Simulation summary

Q: What does r²SCAN+rVV10 give for BaBr3 [No. 11]?
A: The absorption cross section per particle volume (C_abs/V) for a small sphere immersed in water, 400 to 700 nm is 34 μm²/μm³ and the absorption cross section per particle volume (C_abs/V) for a small sphere immersed in water, 700 to 1350 nm is 0.47 μm²/μm³.

Task: estimate the r²SCAN result for S2SnZr [No. 194].
Answer: absorptive part ε2 of the interband dielectric function averaged from 800 to 2500 nm 12

Q: What does r²SCAN give for Y4RuIr3 [I4/mmm]?
A: The bulk resistivity times mean free path along the axis where the product is largest is 17.3 ×10⁻¹⁶ Ω m².

Task: estimate the r²SCAN+U result for Na9FeMo6O24 [R-3].
Answer: magnetic polarization J 0.097 T